Simulation summary

PBEsol on HSE06 geometries predicts that C on the O site neighboring Mg on the Al site in alpha-Al<sub>2</sub>O<sub>3</sub> (charge -1, spin 1, about C1 symmetry, nucleus: Al with 5 O at 1.85 to 2.00 Å and 1 C at 1.93 Å, 1.93 Å from the atom with the most spin) has an aluminum-27 nuclear quadrupole coupling eQV_zz/h of -10.1 MHz and a Voronoi atomic spin population ρ of 0.051 electrons.